First-principles data

With r2SCAN meta-GGA, we obtain for Co2FeAl [Fm-3m, no. 225] a transparency bandwidth above the lowest plasmon energy of 0.00 eV, a width of the photon-energy range with indefinite permittivity of 0.00 eV, a chroma of 13, a perceptual lightness L* of 86, a redness (a*) of -10 and a b* value of 9.
With r2SCAN+rVV10, we obtain for hexagonal Nb5Ge3 a ΔHf of -0.50 eV/atom.